Rh2AuZn3 (Cmmm, orthorhombic) | revTPSS (remark: doubtful: it includes the strain energy of another functional's geometry) | enthalpy of formation: -0.41 eV/atom
anatase-type stannic oxide (I41/amd, tetragonal) | SCAN | enthalpy of formation: -1.85 eV/atom [experiment: SnO2 (rutile, P42/mnm): formation enthalpy -138.8 kcal/mol]
VCr2 (I4/mmm, tetragonal) | DFT (PBEsol) | enthalpy of formation: -0.09 eV/atom
TiRh3 (P63/mmc, hexagonal) | r2SCAN+SOC | enthalpy of formation: -0.65 eV/atom
Cu2TeI6 (R-3) | DFT-LDA | enthalpy of formation: -0.44 eV/atom
Ir4As4TeSe3 (R3, rhombohedral) | optB88-vdW | enthalpy of formation: -0.37 eV/atom
Ta2GaGe (R3m, rhombohedral) | r2SCAN+rVV10 (remark: doubtful: it includes the strain energy of another functional's geometry) | enthalpy of formation: -0.07 eV/atom
ZrTi3N2 (Amm2) | HSE06 hybrid DFT | enthalpy of formation: -1.36 eV/atom